First-principles data

r²SCAN+rVV10 run on initially bare C-type (bixbyite) Y2O3(111) after HCl adsorption to a surface coverage of 0.5 per square nanometer, 1.94 nm² cell finished: mean net atomic charge (Bader) before modification, surface O that gains 1 added H neighbours = -1.44 e, average Bader charge on surface O atoms with 1 added H, after surface modification = -1.36 e, avg. O-Y back bond length, surface before modification, intact bonds, surface O with 1 added H = 2.198 Å, dbb(O–Y), mean over intact back bonds, after modification, surface O bonded to 1 added H = 2.403 Å
scalar-relativistic CCSD(T) run on P + Ti system (two neutral atoms in free space), lowest electronic state found, relative to the separate atoms (remark: not checked against measurements) finished: potential energy of interaction with the atoms 1.8 Å apart = -1.028 eV
PBE0-D3(BJ) run on gas-phase reaction Sn(CF3)Cl3 → Sn(CF3)Cl2 + Cl finished: bond dissociation enthalpy (BDE) at 298 K = 348.2 kJ/mol, entropy of reaction at 298 K and 1 bar = 148 J/(mol K)
LAK on r²SCAN geometries run on amorphous InGaZnO4 of low density (5.53 g/cm³), Ga atom (neighbours O at 1.84, 1.87 and 1.87 Å; nearest metal Zn at 2.56 Å; 2.09 Å from the defect) with the most spin in its sphere at an O vacancy (charge +1; the missing O was bonded to 2 Ga and 2 Zn; nearest metals Zn at 1.8 Å, Ga at 2.1 Å, Ga at 2.4 Å, Zn at 2.6 Å and Ga at 3.1 Å) (remark: not checked against measurements; a learned potential made the glass; the isotropic part lacks core polarization; this form is never the stable one in HSE06) finished: Fermi contact term of the ⁶⁹Ga nucleus = 1423 MHz, ⁶⁹Ga principal hyperfine coupling (smallest in magnitude) = 1350 MHz, intermediate-magnitude principal value of the ⁶⁹Ga hyperfine tensor = 1351 MHz, principal ⁶⁹Ga hyperfine coupling constant of largest magnitude = 1569 MHz
DD-RSH-CAM run on rhombohedral barium titanate, C at the Ti position (remark: a charge may not be stable; the carriers may be the host's own) finished: (0/2-) charge transition level above the VBM = 5.28 eV, (0/2-) charge transition level below the CBM = 0.02 eV
rev-vdW-DF2 run on CN overlayer on Ir(111), 1.03 nm² cell finished: work function at a coverage of 15.5 per nm² = 9.54 eV, average Bader charge per adsorbate at a coverage of 15.5 nm⁻² = -0.17 e
rev-vdW-DF2 run on Ge_Ru in the first atomic plane of stepped Ru(10-15) (remark: this method missed its lab check on pure metals) finished: Ge_Ru defect formation energy with chemical potentials from solid Ge and solid Ru = -2.13 eV, segregation energy E_seg with respect to the same type of site at a depth of 3.9 Å (negative if this site is favoured) = -2.37 eV
harmonic transition-state theory on rev-vdW-DF2 run on cyclo[C(CHCH)CHCHCHCH]_ad + O_ad → cyclo[C(CCH)CHCHCHCH]_ad + OH_ad on the (110) surface of Mo (remark: this method missed its lab check on barriers) finished: log₁₀(k1/s⁻¹), forward step, per site with θ = 1 for each adsorbed reactant, T = 200 °C = -4.3, log₁₀(k1/s⁻¹), forward step, per site with θ = 1 for each adsorbed reactant, T = 300 °C = -1.2, log₁₀(k1/s⁻¹), forward step, per site with θ = 1 for each adsorbed reactant, T = 400 °C = 1.0, 300 °C reverse rate constant per site at unit coverages, log10(k/s⁻¹) = 5.1